crystal, symmetry, system, functional, remark, result, observed
SnNbMoSe₆, P3m1, at a pressure of 8 GPa, rev-vdW-DF2, -, DOS within ~0.2 eV of E_F 0.378 states/eV per atom, -
ordered Sn₀.₅Ge₀.₅S, P2₁/m, -, SCAN, -, calculated bandgap 0.90 eV, -
Pb₂Si₄As₃P₃, -, nanosheet, r2SCAN, doubtful, EA 4.42 eV, -
ordered Sn₀.₅Si₀.₅O₂, Cmmm, "(100) biaxial strain, ε = -3%", PBE, -, cell volume per atom 9.8 Å3/atom, -
ordered Sn₀.₆₂₅Si₀.₃₇₅, P3m1, "(0001) biaxial strain, ε = +1.5%", PBEsol, -, cell volume per atom 29.2 Å3/atom, -
MoGa₂B₂, Imm2, -, PET-MAD-S 1.6 (machine-learned potential), without LO-TO splitting, highest Γ-point phonon frequency 807 cm⁻¹, -
inverse Heusler Mn₂CoSi, -, -, PBEsol, -, DOS within ~0.2 eV of E_F 0.760 states/eV per atom; ⟨v_F⟩ 1.400 10⁵ m/s; electron spin polarization in an energy window around E_F 97.54 %; maximum atom-resolved spin moment 2.435 μB, -
ordered InTe₀.₅S₀.₅, Fmmm, at a pressure of 1 GPa, PET-MAD-S 1.6 (machine-learned potential), -, cell volume per atom 28.6 Å3/atom, -
Fe₂Ir₃PdNi₂, Pmm2, -, PBE, not the ground state, magnetic moment per atom 0.94 μB per atom, -
BiSbSe₃, Cc, "(100) biaxial strain, ε = +2%", r2SCAN, -, reciprocal of the direction-averaged inverse hole effective mass 0.826 m_0; total energy per atom referenced to zero strain 2.690 meV/atom; half-trace of the in-plane stress tensor (compression negative) 0.710 GPa, -
NiZnSn₂, P3̄m1, "(0001) biaxial strain, ε = -2%", LDA, -, lowest optical phonon frequency at Γ (imaginary shown as negative) 146.2 cm⁻¹, -
NaSbSeTe, -, "nanosheet, uniaxial strain of +1.2% parallel to the shortest primitive vector", HSEsol, -, calculated smallest direct gap 0.501 eV, -
Pb2TiSnO6, I4mm, -1% biaxial strain in the (001) plane, PBE, -, calculated smallest direct gap 2.627 eV, -
Li₂PtSb, F4̄3m, at the lattice parameters of Li₂PtGa, r2SCAN, -, DOS within ~0.2 eV of E_F 0.247 states/eV per atom; ⟨v_F⟩ 9.528 10⁵ m/s, -
Zn3PBi, Pmm2, +2.4% biaxial strain in the (001) plane, revTPSS, doubtful, total energy per atom referenced to zero strain 1.469 meV/atom, -
cubic SRO, Pm3̄m, -, WC, doubtful, DOS within ~0.2 eV of E_F 0.583 states/eV per atom; maximum atom-resolved spin moment 0.961 μB, "SrRuO3 (perovskite, Pnma): ordered moment 1.4 μB (for Ru, neutron diffraction)"